Calculations on the V_{O}–V_{O} complex in tetragonal zirconium silicate (space group I41/amd, tetragonal) (charge +1, spin 1/2, about C2v symmetry, nucleus: Zr with 6 O at 2.11 to 2.23 Å, 2.95 Å from the atom with the most spin) with DD-PBE0 on HSE06 geometries (remark: hardly checked against measurements for such a metal; much of the isotropic part may be the PAW potential's error; the isotropic part is numerically unsure by about 3 MHz; the orbital term is left out, and may be large; the isotropic part lacks core polarization) yield an isotropic hyperfine parameter a for zirconium-91 of 36.3 MHz.
Calculations on P on Si's site next to a vacancy of C in 3C-SiC (space group F-43m) (3C polytype, charge +2, spin 1/2, about C3v symmetry, nucleus: C with 4 Si at 1.88 to 1.89 Å, 4.68 Å from the atom with the most spin, mean of 3 alike) with HSE06 yield a carbon-13 contact hyperfine coupling of 5.07 MHz, a ¹³C anisotropic hyperfine parameter b (A∥ = a + 2b) of 1.40 MHz, an atomic spin population (Voronoi partitioning) of 0.012 electrons, an atomic s spin population ρ_s (PAW sphere) of 0.001 electrons and a p-orbital spin population in the atom's PAW sphere of 0.007 electrons.